Compound; Space group; System; Functional; Seebeck coefficient at 900 K (doping 1e+18 per cm³) [μV/K]; Seebeck coefficient at 900 K (doping 1e+19 per cm³) [μV/K]; Seebeck coefficient at 900 K (doping 1e+20 per cm³) [μV/K]; Seebeck coefficient at 900 K (doping 1e+21 per cm³) [μV/K]
SrMg2As2; P-3m1; electrons; r2SCAN + spin-orbit coupling; -670; -472; -277; -102